H-covered AlN(0001)-2×2 with N adatoms, neutral B atom on Al's site, 1.00 nm² cell | r2SCAN+rVV10 | Bader charge of the B atom (in the top atomic layer (a covered site)): 2.13 e | Bader charge of the B atom (in the fifth atomic layer): 2.19 e